DFT results

crystal & system & method & remark & result \\
\hline
non-crystalline HfO₂ carrying 6.7 OH per nm² of surface & surface Hf atom (bonded to 7 O; 2.5 Å below the adsorbate-free surface's top heavy atom) beside intact adsorbed ZrCp(NMe2)3, θ = 0.84 nm⁻² & r2SCAN ΔSCF on r2SCAN+rVV10 geometries & its lab check passed, but had no case like this; one small patch, and a learned potential made the glass; its calibration, in a metal, may not carry over; a bond of the surface opens; less sure for a transition metal in a compound & hafnium 4f7/2 ionisation energy referred to the adsorbate-free surface's vacuum level after calibration against a single measured line 21.12 eV \\
a-Al₂O₃ on a-InGaZnO₄ & In atom (bonded to 5 O at 2.02 to 2.32 Å; 2.5 Å into the amorphous InGaZnO4 from the interface) in a stack & r2SCAN ΔSCF on HSE06 geometries & atoms' shifts narrowly missed their lab check; one small model of the interface & core-level shift (CLS) of In 3d from its mean binding energy at interior sites of the amorphous InGaZnO₄ -0.50 eV \\
non-crystalline SiO₂ with 4.1 surface OH groups per square nanometer & reaction O-H* + RuCpEt(CO)2 → O-RuEt(CO)2* + CpH (RuCpEt(CO)2 = dicarbonyl(cyclopentadienyl)(ethyl)ruthenium), 1.45 nm² of surface per supercell & ωB97M-V//r2SCAN+rVV10 & r2SCAN+rVV10 missed its lab check on barriers; one patch of a glass that a learned potential made; the adsorbed and transition states count from slightly different forms of the surface; the reference surface relaxed to a lower form; the slab has a lower form & energy barrier with respect to the adsorbed state 1.61 eV \\
cleavage of adsorbed TiNBr₂ into adsorbed TiBr₂ and one N adatom on the (N,Ti)-terminated (100) face of TiN & - & r2SCAN+rVV10//rev-vdW-DF2 & this method puts whole depositions too far uphill & ΔE of reaction with adsorbates at infinite separation 2.91 eV \\
O migration (inward) at C54 TiSi₂(111) (Si termination) & axes a < b < c, the most weakly bound atom of an adsorbed layer of 10.3 O atoms/nm² (7 per cell), with the others left on the surface, from its most stable site up to 2.15 Å deep to that 2.15 to 4.3 Å deep & BEEF-vdW + harmonic transition-state theory on rescaled rev-vdW-DF2 geometries and vibrations & not checked against measurements; the clean surface is partly reconstructed; metastable, as a structure with another adatom moved lies lower; rough, as the saddle is mainly a motion of other atoms & log10 k (k in s⁻¹) at 200 °C -6.9; log10 k (k in s⁻¹) at 300 °C -3.4; log10 k (k in s⁻¹) at 400 °C -1.0 \\
loss of one N atom from adsorbed NHN to the Ni(111) surface, leaving NH* and N* & - & harmonic transition-state theory on optB88-vdW//rev-vdW-DF2 & the same calculation in rev-vdW-DF2 missed its lab check on barriers & 200 °C forward rate constant, log10(k/s⁻¹) 5.1; 300 °C forward rate constant, log10(k/s⁻¹) 6.3; 400 °C forward rate constant, log10(k/s⁻¹) 7.2; log10 of the reverse rate constant in s⁻¹ at 300 °C, per site at unit coverages -4.2 \\
free-standing monolayer 2H-MoS₂ with Mo replacing S next to a vacancy of S in the opposite S plane & - & HSE06 & such sites, shapes and spins missed their lab check & total spin magnetization for charge state +1 1 Bohr magnetons; total spin magnetization for charge state 0 2 Bohr magnetons \\
non-crystalline TiO₂ & reaction Ti-O + H2O → Ti-OH + H-O of one molecule with one Ti-O bond, for one representative 1.77 Å Ti–O bond, attacked Ti coordinated by 6 O, leaving O by 2 Ti, Ti–O–Ti angle 155° & r2SCAN+rVV10 & a learned potential made the glass; other bonds change too & ZPE correction to the energy of the unreacted molecule next to the bond (relative to the free gas and bare glass) 0.14 eV \\
W(110) (clean surface) & surface W atom (bonded to H and 10 W, and to C of the adsorbate; 0.1 Å above the adsorbate-free surface's top heavy atom) beside intact adsorbed SiMe3(NHSiMe3), θ = 0.88 nm⁻² & RPBE ΔSCF on r2SCAN+rVV10 geometries & its lab check passed, but had no case like this; at best metastable, as a reacted form is lower & W 4f7/2 core-level binding energy relative to E_F (calibrated against one experimental peak) 31.23 eV; W 4f7/2 CLS relative to the substrate component -0.16 eV \\
N-decorated O vacancy near the interface of amorphous HfO₂ on amorphous In₂O₃ & z = 5.4 Å into amorphous HfO₂, with z = 0 at interface 1 & HISS & one site in one model; a metastable level in HSE06; the same calculation in HSE06 missed its lab check & E_t − E_v (0/-1), a-In₂O₃ 1.72 eV \\
aluminum (111) surface, bare before adsorption, with 14.5 × 10¹⁴ O atoms/cm² adsorbed & reaction O(g) → O(surface), periodic surface cell, 0.83 nm² in area & rev-vdW-DF2//r2SCAN+rVV10 & r2SCAN+rVV10 missed its lab check & mean reaction energy between zero coverage and this coverage -7.93 eV \\
adsorbed Si atom on C40 VSi₂(101̄1) with Si termination & most stable rearrangement of the surface atoms found with 1×1 periodicity & GGA-PBEsol & the same calculation in r2SCAN missed its lab check on pure metals' adatoms; uses lower magnetic states in which it wasn't relaxed; this form of the face wouldn't be stable in equilibrium & migration barrier parallel to [010] 0.68 eV \\
nitrogen substituting for oxygen in amorphous indium gallium zinc oxide (In:Ga:Zn = 2:3:1) & at an O site with original Ga–O bonds of 1.86 and 2.06 Å and In–O bonds of 2.20 and 2.23 Å & r²SCAN & a learned potential made the glass; not checked against measurements, and a related check on crystals missed; the RPA puts such levels lower in energy; one site in one model & (1+/1−) thermodynamic transition level below the conduction band edge 0.98 eV \\
reaction Mo(CH2CHCH2)Cp(CO)2(g) + 18 N2O(g) → Mo(s) + 10 CO2(g) + 5 H2(g) + 18 N2(g) & - & rev-vdW-DF2 & this method missed its lab check, putting depositions too far uphill & E_elec(products) − E_elec(reactants) -41.30 eV; reaction free energy at 200 °C with each gas at 1 bar -52.18 eV; reaction free energy at 300 °C with each gas at 1 bar -54.10 eV; reaction free energy at 400 °C with each gas at 1 bar -56.07 eV \\
amorphous Si2N2O with 1.7 NH2, 3.4 OH and 3.4 NH per nm² & reaction O-H* + AsH3 → O-AsH2* + H2, 1.18 nm² cell & ωB97M-V//r2SCAN+rVV10 & r2SCAN+rVV10 missed its lab check on barriers; its edge-sharing tetrahedra may be unusually reactive; one patch of a glass that a learned potential made; the slab has a lower form & energy barrier with respect to the adsorbed state 2.60 eV; apparent barrier (transition state vs. separated reactants) 2.25 eV \\
non-crystalline Si₄O₅N₂ & reaction Si-O + H2O → Si-OH + H-O of one molecule with one Si-O bond, attack on Si bonded to 2 O and 2 N, cleaving one 1.65 Å bond to O that bridges 2 Si at 91°, site chosen for low TS energy & r2SCAN+rVV10 & a learned potential made the glass & ZPE correction to the energy of the unreacted molecule next to the bond (relative to the free gas and bare glass) 0.13 eV; zero-point vibrational energy correction to the reaction energy (isolated molecule and bare glass as reactants) 0.12 eV \\